gahnite (Al2ZnO4), Li_i^{×}, 28-atom supercell, elemental reference states
functional: PBEsol+D3(BJ)
remark: doubtful: it includes the strain energy of another functional's geometry
E_f: 2.6 eV

orthorhombic perovskite HfSrO3 in Pnma, v_O^{×} (site 1 of 2), 40-atom supercell, elemental reference states
functional: SevenNet-0+D3(BJ) (machine-learned potential)
E_f: 7.9 eV

BeCo2Si in Fm-3m, neutral Be vacancy, 32-atom cell, from the pure elements
functional: DFT-PBE
remark: doubtful: it includes the strain energy of another functional's geometry
E_f: 1.0 eV

beta-Mn2V2O7 in C2/m, neutral O vacancy (2-fold site), 33-atom cell, from the pure elements
functional: DFT-r2SCAN
remark: not the ground state; doubtful: it includes the strain energy of another functional's geometry
E_f: 4.0 eV

LiHgP in R3m, neutral P vacancy, under +3% of biaxial strain in the (111) plane, 24-atom cell, from the pure elements
functional: PET-OMat-S+D3(BJ) (machine-learned potential)
E_f: 1.2 eV

Al2InSc3N6 in C2, Sc_Al^{×} (site 2 of 2), 36-atom supercell, elemental reference states
functional: DFT (LDA)
remark: doubtful: it includes the strain energy of another functional's geometry
E_f: -2.0 eV

NbTiB4 in P-3m1, v_Nb^{×}, 54-atom supercell, elemental reference states
functional: DFT-r2SCAN
E_f: 2.3 eV

Mo3WS8 in Pmm2, v_S^{×} (site 1 of 4), 24-atom supercell, elemental reference states
functional: optB88-vdW
remark: doubtful: it includes the strain energy of another functional's geometry
E_f: 3.2 eV

SnZnO3 in R32, v_Zn^{×}, 40-atom supercell, elemental reference states
functional: PET-OMat-S (machine-learned potential)
E_f: 5.5 eV

Ge3Si3N8 in R3, v_N^{×} (next to 3 Si), 28-atom supercell, elemental reference states
functional: PBE+D3(BJ)
remark: doubtful: it includes the strain energy of another functional's geometry
E_f: 5.4 eV

Ti4CN3 in Cmmm, v_Ti^{×} (next to 2 C and 4 N), 32-atom supercell, elemental reference states
functional: optB86b-vdW
remark: doubtful: it includes the strain energy of another functional's geometry
E_f: 5.0 eV

Hf2ZrCN2 in P-3m1, neutral Zr-on-Hf antisite, 24-atom cell, from the pure elements
functional: SevenNet-0 (machine-learned potential)
E_f: 0.2 eV

PbGe7 in Pmm2, Pb_Ge^{×} (site 4 of 5), Pb-rich case, periodic cell with 32 atoms
functional: PET-MAD-S 1.6 (machine-learned potential)
E_f: 0.7 eV

Bi5SbTe6 in P3m1, v_Bi^{×} (site 2 of 5), 36-atom supercell, elemental reference states
functional: r²SCAN+D3(BJ)
remark: doubtful: it includes the strain energy of another functional's geometry
E_f: 1.7 eV

ZrNbCN in P4/mmm, C_i^{×}, 32-atom supercell, elemental reference states
functional: TPSS
remark: doubtful: it includes the strain energy of another functional's geometry
E_f: 4.3 eV

Pt8Ge3Si5 in Cm, neutral Ge-on-Pt antisite (site 5 of 6), 32-atom cell, from the pure elements
functional: DFT-PBEsol
E_f: 3.0 eV

GaAlO3 in R3c, neutral Ga-on-Al antisite, 40-atom cell, from the pure elements
functional: DFT-PBEsol
E_f: 3.1 eV

SnZrBa2O6 in P4/mmm, Ba_i^{×}, 30-atom supercell, elemental reference states
functional: DFT (LDA)
remark: doubtful: it includes the strain energy of another functional's geometry
E_f: 8.8 eV

Ni2PdFe in P4/mmm, Ni_Fe^{×}, 32-atom supercell, elemental reference states
functional: MACE-MPA-0 (machine-learned potential)
E_f: 0.3 eV

WTaS4 in P-3m1, S_W^{×}, 36-atom supercell, elemental reference states
functional: PBE+D3(BJ)
E_f: 5.8 eV

MoWSSe3 in P3m1, Mo_W^{×}, 24-atom supercell, elemental reference states
functional: DFT-PBE
remark: doubtful: it includes the strain energy of another functional's geometry
E_f: -0.4 eV

RuFe7 in Im-3m, Fe_Ru^{×}, Ru-rich case, periodic cell with 32 atoms
functional: DFT-PBEsol
E_f: -0.7 eV

Ge2SSe in R3m, neutral H interstitial, 28-atom cell, from the pure elements
functional: DFT-PBEsol
remark: doubtful: it includes the strain energy of another functional's geometry
E_f: 1.3 eV

ilmenite-type NaNbO3 in R-3, neutral Nb-on-Na antisite, 40-atom cell, from the pure elements
functional: MACE-MPA-0 (machine-learned potential)
E_f: 2.5 eV